compound, case, method, remark, closest O–Si contact distance to the surface [Å], maximum O–Si bond distance to the substrate [Å], r(O_ads–Ti_surf) [Å], height h above the top non-H atom of the adsorbate-free slab [Å]
clean C54-TiSi2(001), "O atom (bonded to 2 Si and Ti of the surface) of reacted NO (split into N (on Si and Ti) and O (on Si and Ti)), surface concentration Γ = 0.64 nm⁻²", r2SCAN+rVV10, "the thin slab distorts; the surface is metastable, as it has a lower form; other products may be lower", 1.73, 1.77, 2.19, 0.8